First-principles data

Bi2 O6 Ru1 Sc1 (P4/mmm, No. 123) was studied in r2SCAN meta-GGA, where its N(E) within ~0.2 eV of E_F equals 0.276 states/eV per atom, its near-E_F spin polarization equals -68.72 % and its maximum local spin moment equals 1.068 μB. Within optPBE-vdW, BZO (I4/mcm, No. 140) is found to have an electron band mass of 0.54 m_0. Al1 Au1 Te2 (I-42d, No. 122) was studied in r2SCAN meta-GGA, where its Debye temperature from elastic constants equals 190.5 K. D022 VNi3 (I4/mmm) was studied in PET-OMat-S (machine-learned potential), where its formation energy per atom equals -0.2 eV per atom. Se2 Sn3 Te4 (P-3m1, No. 164) was studied in HSE06+D3(BJ), where its N(E) within ~0.2 eV of E_F equals 0.445 states/eV per atom. Within PET-OMAD-S (machine-learned potential), Br6 Ca1 Pb1 Tl2 (Fm-3m, No. 225) is found to have a mean atomic volume of 37 Å3/atom. Within HSE06+BSE, SrGeN2O8 (C2/m) is found to have an E_B of the lowest-lying direct exciton of 0.974 eV and an index of refraction n at a wavelength of 589 nm accounting for electron-hole attraction of 1.901. Lu1 Ni1 Rh2 (P4/mmm, No. 123) was studied in DFT (PBEsol), where its D_calc equals 12.32 g/cm³, its ⟨d_NN⟩ equals 2.745 Å, its a-axis lattice constant equals 3.930 Å, its unit-cell edge length c equals 3.834 Å and its Rh-site bond length averaged over the 12 nearest neighbours equals 2.757 Å. Within HSE06 hybrid DFT, Li3 Nb1 S3 Se1 (R3m, No. 160) is found to have a mean atomic volume of 29 Å3/atom. B1 Sb2 Sc4 (I4/mmm, No. 139) was studied in HSE06 hybrid DFT, where its N(E) within ~0.2 eV of E_F equals 0.527 states/eV per atom. Within rSCAN, Cs3 F1 H2 (Cmcm, No. 63) is found to have an electron band mass of 0.65 m_0. Within DFT (PBEsol), ordered Sc0.5Al0.5N (C2/m, No. 12) (on the lattice of InAlN2) is found to have an electron band mass of 0.37 m_0. Hg1 S4 Sn1 Zn2 (I-42m, No. 121) (-2% biaxial strain in the (001) plane) was studied in HSE06 hybrid DFT, where its out-of-plane strain normal to (001) equals 2.448 %. Ag1 Ni1 Sr2 (P63/mmc, No. 194) was studied in MACE-MPA-0 (machine-learned potential), where its formation energy per atom equals -0.1 eV per atom. AgSn2InTe4 (Imma) (Imma order with 62% unlike pairs) was studied in TM (remark: doubtful: it includes the strain energy of another functional's geometry), where its formation energy per atom equals -0.2 eV per atom. Within r2SCAN meta-GGA, C3 Ga1 Nb4 (P63/mmc, No. 194) (-1.6% biaxial strain in the (0001) plane) is found to have an a-axis lattice constant of 3.103 Å, a unit-cell edge length c of 24.25 Å, a D_calc of 7.844 g/cm³, a ⟨d_NN⟩ of 2.266 Å, a minimum distance from Nb to its nearest neighbors of 2.151 Å and a first-shell Nb bond distance (max.) of 2.242 Å.